Computed values

When the (Be(Ga) + V(N)) complex in GaN (charge 0, atom: Ga with 3 N at 1.96 Å, 1.9 Å from the defect) is calculated with DFT-r2SCAN (remark: the vacancy's electrons may be shared out unevenly), the QTAIM atomic charge of Ga in the ground state is 1.20 e and the defect-induced change in the Bader charge on gallium is -0.41 e.